Simulation summary

Q: What does r2SCAN meta-GGA give for PtLi₂O₃ (C2/m, monoclinic)?
A: The average electron effective mass is 1.27 mₑ.

Q: What does HSE06 hybrid DFT give for Ga3AlN4 (R3m) (+0.8% uniaxial strain along [11-20])?
A: The frequency of the lowest Γ-point optical mode (negative values denote imaginary frequencies) is 107.9 cm^-1.

Task: estimate the MACE-MPA-0 (machine-learned potential) result for PtAg (P4/nmm, tetragonal) (fixed RuPt cell) (remark: without LO-TO splitting).
Answer: highest phonon wavenumber at q = 0 (without LO–TO splitting) 232 cm^-1

Q: What does DFT (PBEsol) give for TiNbCN (R3m, rhombohedral) (remark: without LO-TO splitting)?
A: The highest phonon wavenumber at q = 0 (without LO–TO splitting) is 668 cm^-1.

Q: What does HSE12 give for WFr₂OCl₅ (I4mm, tetragonal) ((001) plane strained biaxially by +3%, remaining dimensions unchanged)?
A: The strain energy per atom is 3.365 meV/atom and the mean in-plane stress (negative in compression) is 0.464 GPa.

Q: What does HSE06 hybrid DFT give for Sr₄Te₃ (R3̄m, rhombohedral) (ε_[112̄0] = -2%, uniaxial)?
A: The calculated energy band gap is 0.00 eV.

Q: What does optB88-vdW give for ZrTiSe6 (Pm)?
A: The volume per atom is 24.0 A^3/atom.

Q: What does HSE06 hybrid DFT give for KI₂ (R3̄m, rhombohedral)?
A: The calculated minimum direct energy gap is 2.096 eV.

Task: estimate the DFT-LDA result for RuNb₂ (C2/m, monoclinic).
Answer: density of states within about 0.4 eV of the Fermi energy 0.890 states/eV per atom

Q: What does r2SCAN meta-GGA give for BiSO (I4/mmm, tetragonal)?
A: The frequency of the lowest Γ-point optical mode (negative values denote imaginary frequencies) is 57.11 cm^-1.

Task: estimate the r2SCAN+SOC result for Sc2TaPt3 (Immm).
Answer: volume per atom 18.2 A^3/atom

Task: estimate the r2SCAN meta-GGA result for AlEr₂La (P4/mmm, tetragonal) (fixed LaEr₂In cell).
Answer: mean Fermi velocity ⟨vF⟩ 1.474 10⁵ m/s, spin polarisation of the electronic states near the Fermi level -58.52 % and largest atomic spin magnetic moment 2.817 μB

Q: What does PET-OMat-S (machine-learned potential) give for Hg7S2Se2Te3 (R3m)?
A: The elastic constant C44 is 11.99 GPa, the polycrystalline Poisson's ratio ν (Hill average) is 0.337, the vL (polycrystal) is 2.760 km s⁻¹, the aggregate shear-wave velocity VS is 1.370 km s⁻¹ and the elastic Debye temperature θD is 143.8 K.

Task: estimate the PET-OMat-S (machine-learned potential) result for Mg2Cd3Se2S3 (Cm).
Answer: bulk modulus 50 GPa

Q: What does PET-OMat-S (machine-learned potential) give for AlCuSiSe₄ (I4̄, tetragonal)?
A: The frequency of the lowest Γ-point optical mode (negative values denote imaginary frequencies) is 71.62 cm^-1.

Task: estimate the PET-OMAD-S (machine-learned potential) result for Au₅W (Cmmm, orthorhombic) (fixed WIr₅ cell).
Answer: frequency of the lowest Γ-point optical mode (negative values denote imaginary frequencies) 116.4 cm^-1

Task: estimate the N12 result for Y2ZrIr3 (P-3m1).
Answer: volume per atom 18.8 A^3/atom

Q: What does PET-OMat-S (machine-learned potential) give for TiZrIn (P63/mmc)?
A: The Voigt–Reuss–Hill shear modulus is 49.30 GPa, the Young's modulus (Voigt–Reuss–Hill average) is 126.4 GPa, the elastic constant C11 is 165.8 GPa, the elastic constant C12 is 80.55 GPa, the elastic constant C13 is 52.66 GPa and the elastic constant C33 is 167.5 GPa.

Q: What does r2SCAN meta-GGA give for Zr₄Ti₂N₃ (Cm, monoclinic)?
A: The volume per atom is 14.7 A^3/atom.

Q: What does HSE06 hybrid DFT give for high-temperature Ru₂Ge₃ (pressurized to 3 GPa)?
A: The volumetric change is -1.516 %.

Task: estimate the optB86b-vdW result for NiAg2Cu3 (P2/m).
Answer: density of states within about 0.2 eV of the Fermi energy 0.429 states/eV per atom

Q: What does rVV10 give for Ca₂SCl₂ (P3̄m1, trigonal)?
A: The formation energy per atom is -2.52 eV per atom.

Task: estimate the DFT (PBEsol) result for Ru₄V₃Hf (P4/mmm, tetragonal).
Answer: volume per atom 14.0 A^3/atom

Q: What does WC give for MgZnRh2N2 (P4/mmm)?
A: The density of states within about 0.2 eV of the Fermi energy is 0.698 states/eV per atom.